Crystal  Space group  Case  Method  Result
InAl2P3  Cc  (010) surface, 17.8 Å film  r2SCAN+D4  electron affinity 4.15 eV
Mg8LaZn4  I4/mmm  neutral Zn-on-La antisite, 52-atom cell  HSE06  DOS near EF (about ±0.4 eV) 0.319 states/eV per atom